Simulation summary

- rutile TiO<sub>2</sub> supercell (8 formula units) with 1 Al substituting for Ti and 1 F for O, lowest arrangement found, (001) film at 0% biaxial strain, space group Cm, the ideal rutile cell's axes a ≤ b: PBEsol on r²SCAN+rVV10 geometries (remark: not checked against measurements) mean Z*<sub>aa</sub>(O) -2.83 e, bb component of the Born effective charge tensor averaged over O sites -2.83 e, mean Z*<sub>cc</sub>(O) -3.37 e, mean Z*<sub>aa</sub>(F) -1.57 e, bb component of the Born effective charge tensor averaged over F sites -1.57 e, mean Z*<sub>cc</sub>(F) -1.69 e
- oxygen-deficient Al-doped rutile TiO<sub>2</sub> (2 Ti-site Al and 1 O vacancy in 8 f.u.), lowest arrangement found, (101) film clamped to the lattice of MoO2, space group P1, the ideal rutile cell's axes: PBEsol on r²SCAN+rVV10 geometries (remark: not checked against measurements) mean Z*<sub>aa</sub>(O) -2.25 e, bb component of the Born effective charge tensor averaged over O sites -2.38 e, mean Z*<sub>cc</sub>(O) -2.98 e
- TiO<sub>2</sub>:Be (anatase, 1 Be_Ti and 1 Be_int in 16 formula units), lowest arrangement found, stress-free, space group P1, the ideal anatase cell's axes a ≤ b: PBEsol on r²SCAN+rVV10 geometries (remark: not checked against measurements) mean Z*<sub>aa</sub>(O) -2.89 e, bb component of the Born effective charge tensor averaged over O sites -3.10 e, mean Z*<sub>cc</sub>(O) -2.70 e
- rutile TiO<sub>2</sub> supercell (16 formula units) with 1 Sr substituting for Ti and 2 F for O, lowest arrangement found, stress-free, space group P1, the ideal rutile cell's axes a ≤ b: PBEsol on r²SCAN+rVV10 geometries (remark: not checked against measurements; the rutile cell can't hold a distortion that may lower it) mean Z*<sub>aa</sub>(O) -2.88 e, bb component of the Born effective charge tensor averaged over O sites -2.84 e, mean Z*<sub>cc</sub>(O) -3.45 e, mean Z*<sub>aa</sub>(F) -1.61 e, bb component of the Born effective charge tensor averaged over F sites -1.65 e, mean Z*<sub>cc</sub>(F) -2.00 e
- Ca<sub>2</sub>TiO<sub>4</sub> (Ruddlesden-Popper), (001) film at -2% biaxial strain, space group Pbca, the ideal Ruddlesden-Popper cell's axes a ≤ b: PBEsol on r²SCAN+rVV10 geometries (remark: not checked against measurements) mean Z*<sub>aa</sub>(O) -2.90 e, bb component of the Born effective charge tensor averaged over O sites -2.90 e, mean Z*<sub>cc</sub>(O) -2.65 e
- perovskite-structured BaSnO<sub>3</sub>, (001) film at 0% biaxial strain, space group Pm-3m, pseudocubic axes a ≤ b: PBEsol on r²SCAN+rVV10 geometries (remark: not checked against measurements) mean Z*<sub>aa</sub>(O) -2.40 e, bb component of the Born effective charge tensor averaged over O sites -2.40 e, mean Z*<sub>cc</sub>(O) -2.41 e
- perovskite NdGaO3, stress-free, space group Pnma, pseudocubic axes a ≤ b ≤ c: PBEsol on r²SCAN+rVV10 geometries (remark: not checked against measurements) mean Z*<sub>aa</sub>(O) -2.42 e, bb component of the Born effective charge tensor averaged over O sites -2.50 e, mean Z*<sub>cc</sub>(O) -2.50 e
- (100)-oriented TiO<sub>2</sub>/SnO<sub>2</sub> superlattice in the rutile structure, 3 and 1 cation planes in turn, stress-free, space group P2, the ideal rutile cell's axes: PBEsol on r²SCAN+rVV10 geometries (remark: not checked against measurements) mean Z*<sub>aa</sub>(O) -2.77 e, bb component of the Born effective charge tensor averaged over O sites -2.84 e, mean Z*<sub>cc</sub>(O) -3.37 e
- perovskite-structured SrZrO<sub>3</sub>, (001) film at -1% biaxial strain, space group P21/m, pseudocubic axes a ≤ b: PBEsol on r²SCAN+rVV10 geometries (remark: not checked against measurements) mean Z*<sub>aa</sub>(O) -2.82 e, bb component of the Born effective charge tensor averaged over O sites -2.80 e, mean Z*<sub>cc</sub>(O) -2.80 e
- rutile TiO2 with 1 Zr for Ti in 8 formula units, (110) film clamped to the lattice of MoO2, space group Cm, the ideal rutile cell's axes a ≤ b: PBEsol on r²SCAN+rVV10 geometries (remark: not checked against measurements; for one orientation of the dopants) mean Z*<sub>aa</sub>(O) -2.70 e, bb component of the Born effective charge tensor averaged over O sites -2.70 e, mean Z*<sub>cc</sub>(O) -3.58 e
- Ruddlesden-Popper Sr2TiO4, (001) film at 0% biaxial strain, space group I4/mmm, the ideal Ruddlesden-Popper cell's axes a ≤ b: PBEsol on r²SCAN+rVV10 geometries (remark: not checked against measurements) mean Z*<sub>aa</sub>(O) -2.95 e, bb component of the Born effective charge tensor averaged over O sites -2.95 e, mean Z*<sub>cc</sub>(O) -2.64 e
- perovskite LaScO3, (110) film at +2% biaxial strain, space group Pnma, pseudocubic axes a ≤ b: PBEsol on r²SCAN+rVV10 geometries (remark: not checked against measurements) mean Z*<sub>aa</sub>(O) -2.80 e, bb component of the Born effective charge tensor averaged over O sites -2.80 e, mean Z*<sub>cc</sub>(O) -2.65 e
- rutile-phase TiO<sub>2</sub> doped substitutionally with 1 Ba in place of Ti and interstitially with 2 H per 8 formula units, lowest arrangement found, stress-free, space group Cm, the ideal rutile cell's axes a ≤ b: PBEsol on r²SCAN+rVV10 geometries (remark: not checked against measurements; the rutile cell is partly reconstructed) mean Z*<sub>aa</sub>(O) -2.49 e, bb component of the Born effective charge tensor averaged over O sites -2.65 e, mean Z*<sub>cc</sub>(O) -2.84 e, mean Z*<sub>aa</sub>(H) 0.54 e, bb component of the Born effective charge tensor averaged over H sites 0.42 e, mean Z*<sub>cc</sub>(H) 0.31 e
- rutile-phase TiO<sub>2</sub> doped substitutionally with 1 Al in place of Ti and interstitially with 1 H per 8 formula units, lowest arrangement found, (101) film clamped to the lattice of MoO2, space group P1, the ideal rutile cell's axes: PBEsol on r²SCAN+rVV10 geometries (remark: not checked against measurements; for one orientation of the dopants) mean Z*<sub>aa</sub>(O) -2.48 e, bb component of the Born effective charge tensor averaged over O sites -2.53 e, mean Z*<sub>cc</sub>(O) -3.25 e, mean Z*<sub>aa</sub>(H) 0.62 e, bb component of the Born effective charge tensor averaged over H sites 0.58 e, mean Z*<sub>cc</sub>(H) 0.48 e
- TiO<sub>2</sub>:Zr (rutile, 5 Zr_Ti in 8 f.u.), one quasi-random cell, stress-free, space group Imm2, the ideal rutile cell's axes a ≤ b: PBEsol on r²SCAN+rVV10 geometries (remark: not checked against measurements) mean Z*<sub>aa</sub>(O) -2.80 e, bb component of the Born effective charge tensor averaged over O sites -2.80 e, mean Z*<sub>cc</sub>(O) -3.38 e
- aluminum-doped TiO<sub>2</sub> anatase with interstitial hydrogen (1 Al in place of Ti and 1 H_int in 8 formula units), lowest arrangement found, stress-free, space group P1, the ideal anatase cell's axes a ≤ b: PBEsol on r²SCAN+rVV10 geometries (remark: not checked against measurements) mean Z*<sub>aa</sub>(O) -3.07 e, bb component of the Born effective charge tensor averaged over O sites -2.94 e, mean Z*<sub>cc</sub>(O) -2.60 e, mean Z*<sub>aa</sub>(H) 0.63 e, bb component of the Born effective charge tensor averaged over H sites 0.54 e, mean Z*<sub>cc</sub>(H) 0.47 e
- anatase TiO2 with 1 Si for Ti in 8 formula units, (001) film at 0% biaxial strain, space group P-42m, the ideal anatase cell's axes a ≤ b: PBEsol on r²SCAN+rVV10 geometries (remark: not checked against measurements) mean Z*<sub>aa</sub>(O) -3.04 e, bb component of the Born effective charge tensor averaged over O sites -3.04 e, mean Z*<sub>cc</sub>(O) -2.71 e
- TiO<sub>2</sub>:Ge (rutile, 1 Ge_Ti in 8 f.u.), (101) film clamped to the lattice of RuO2, space group P-1, the ideal rutile cell's axes: PBEsol on r²SCAN+rVV10 geometries (remark: not checked against measurements) mean Z*<sub>aa</sub>(O) -3.05 e, bb component of the Born effective charge tensor averaged over O sites -2.93 e, mean Z*<sub>cc</sub>(O) -3.55 e
- perovskite-phase BaTiO<sub>3</sub> with 1 magnesium and 2 tantalum co-substituted for titanium in every 8 formula units, lowest arrangement found, stress-free, space group Cm, pseudocubic axes a ≤ b ≤ c: PBEsol on r²SCAN+rVV10 geometries (remark: not checked against measurements) mean Z*<sub>aa</sub>(O) -2.92 e, bb component of the Born effective charge tensor averaged over O sites -2.88 e, mean Z*<sub>cc</sub>(O) -2.88 e
- rock-salt MgO supercell with 2 of its 16 Mg atoms replaced by Be, one quasi-random cell, (111) film clamped to the lattice of NbN, space group P1, pseudocubic axes a ≤ b ≤ c: PBEsol on r²SCAN+rVV10 geometries (remark: not checked against measurements) mean Z*<sub>aa</sub>(O) -1.97 e, bb component of the Born effective charge tensor averaged over O sites -1.98 e, mean Z*<sub>cc</sub>(O) -1.98 e
- oxygen-deficient Al-doped rutile TiO<sub>2</sub> (2 Ti-site Al and 1 O vacancy in 16 f.u.), lowest arrangement found, stress-free, space group Fmm2, the ideal rutile cell's axes a ≤ b: PBEsol on r²SCAN+rVV10 geometries (remark: not checked against measurements) mean Z*<sub>aa</sub>(O) -2.73 e, bb component of the Born effective charge tensor averaged over O sites -2.73 e, mean Z*<sub>cc</sub>(O) -3.44 e
- perovskite CaZrO3, (001) film at +1% biaxial strain, space group P21/m, pseudocubic axes a ≤ b: PBEsol on r²SCAN+rVV10 geometries (remark: not checked against measurements) mean Z*<sub>aa</sub>(O) -2.76 e, bb component of the Born effective charge tensor averaged over O sites -2.69 e, mean Z*<sub>cc</sub>(O) -2.78 e
- a (111) superlattice of rock-salt MgO and BeO, 4 and 2 cation planes in turn, stress-free, space group P1, pseudocubic axes a ≤ b ≤ c: PBEsol on r²SCAN+rVV10 geometries (remark: not checked against measurements; the rock-salt cell is partly reconstructed; functionals give different space groups) mean Z*<sub>aa</sub>(O) -1.90 e, bb component of the Born effective charge tensor averaged over O sites -1.90 e, mean Z*<sub>cc</sub>(O) -1.94 e
- rocksalt-structured SrO/BaO superlattice with (111) interfaces, 1 and 1 cation planes in turn, stress-free, space group R-3m, pseudocubic axes a ≤ b ≤ c: PBEsol on r²SCAN+rVV10 geometries (remark: not checked against measurements) mean Z*<sub>aa</sub>(O) -2.62 e, bb component of the Born effective charge tensor averaged over O sites -2.62 e, mean Z*<sub>cc</sub>(O) -2.62 e